First-principles data

Zr3Sc [Pm-3m] / revPBE / formation energy: 0.03 eV/atom
L12 Co3Ta / PBEsol / DOS near EF (about ±0.2 eV): 1.030 states/eV per atom / average electron speed at the Fermi level: 2.469 10⁵ m/s
intermetallic CoPtNi [#44], -2% equibiaxial strain in (001) / PBE / a: 2.600 Å / b lattice parameter: 3.558 Å / c: 8.019 Å / crystal density: 14.00 g/cm^3 / average nearest-neighbor distance: 2.541 Å / shortest center-to-vertex distance in the Pt coordination polyhedron: 2.600 Å
titanium aluminum nitride TiAlN2 [#122] / PET-MAD-S 1.6 (machine-learned potential) / atomic volume: 11.4 Å^3/atom
TlNa2AgO2 [I4mm] / r2SCAN+D4 (remark: without LO-TO splitting) / highest phonon wavenumber at q = 0 (without LO–TO splitting): 531 cm-1
BInSb2 [#156] / PET-OMat-S (machine-learned potential) / Hill-averaged shear modulus GH: 16.23 GPa / modulus of elasticity (Hill average): 43.76 GPa / c11: 60.78 GPa / c12: 28.21 GPa / c13: 50.79 GPa / c33: 93.47 GPa
filled skutterudite LaOs4P12 / SCAN (remark: doubtful: it includes the strain energy of another functional's geometry) / formation energy: -0.71 eV/atom
MnO9P3Rb [#146] / r2SCAN / net magnetization: 0.00 μB per atom
Sr2TiSnO6 [Pmm2] / r2SCAN (remark: doubtful: it includes the strain energy of another functional's geometry) / formation energy: -2.99 eV/atom
Tl2Ga2SeTe3 [Cmmm] / HSE06@PBE / calculated band gap: 0.93 eV
AsBrNi2 [#156], at 4 gigapascals / rVV10 / a: 3.590 Å / crystal density: 6.172 g/cm^3 / average nearest-neighbor distance: 2.369 Å / average nearest-neighbor distance at the 7-coordinate Ni site: 2.463 Å
magnesium zinc oxide MgZnO2 [#59] / PET-OMat-S (machine-learned potential) / atomic volume: 9.9 Å^3/atom
MgZnHF3 [Cmcm] / SevenNet-0 (machine-learned potential) / atomic volume: 11.5 Å^3/atom
ScB3N4 [Cm] / PET-MAD-S 1.6 (machine-learned potential) / atomic volume: 8.5 Å^3/atom
zirconium titanium nitride ZrTi5N6 [#12], +1.2% uniaxial deformation along [100] / PBE / DOS near EF (about ±0.4 eV): 0.420 states/eV per atom / strain-induced change in total energy: 1.770 meV/atom / σ (uniaxial, tension positive): 4.709 GPa
Cd2SeTe [R3m], +3% biaxial strain in the (0001) plane / Stillinger-Weber (force field) / lowest q = 0 optical phonon frequency ν_opt (minus sign if imaginary): 61.84 cm-1